| formula | symmetry | case | method | ionization potential (IP) [eV] |
|---|---|---|---|---|
| 2H-YCuO₂ (112̄0) | P6₃/mmc, No. 194 | film thickness 5.3 Å | r2SCAN+D3(BJ) | 3.7 |